Crystal & Symmetry & Case & Method & Remark & Result \\
\hline
MgO & Fm-3m, no. 225 & PKA on the Mg sublattice, PKA bonded to 6 O, 184-atom supercell, T = 0 K, recoil about 3° off [100] and 3° from the direction to a bonded neighbor, impact parameter 0.1 Å with the O atom 2.1 Å ahead & r²SCAN molecular dynamics & not checked against measurements & energy stored in the relaxed damage (after a recoil of 117 eV) 9.90 eV; energy stored in the relaxed damage (after a recoil of 128 eV) 10.06 eV \\
Si3N4 & - & recoiling N atom, β-Si3N4 structure, on a threefold axis, bonded to 3 Si, 182-atom cell at 0 K, kicked about 3° off [-1010], 50° from pointing at a bonded neighbour, on a line that passes 1.3 Å from the Si atom 1.1 Å ahead, one trajectory after a recoil of 14.3 eV & r²SCAN & not checked against measurements & energy stored in the relaxed damage 6.24 eV \\
SiO$_2$ & - & PKA on the O sublattice, α-quartz structure, PKA coordinated by 2 Si, 180-atom supercell, T = 0 K, recoil direction ~3° from [0001] and 68° from the direction to a bonded neighbor, impact parameter 1.2 Å to the O atom 3.0 Å ahead, single trajectory at a PKA energy of 14.3 eV & PBEsol on r²SCAN geometries & not checked against measurements & energy stored in the relaxed damage 7.60 eV \\
HfO$_2$ & - & PKA on the O sublattice, monoclinic baddeleyite structure, axes a < b < c, β = 99°, bonded to 3 Hf, 192-atom cell at 0 K, kicked about 3° off the line of one of its bonds, towards that neighbour, 3° from pointing at a bonded neighbour, 68° from the c axis, on a line that passes 0.1 Å from the Hf atom 2.0 Å ahead & r²SCAN molecular dynamics & not checked against measurements & energy stored in the relaxed damage (after a recoil of 35.7 eV) 4.88 eV \\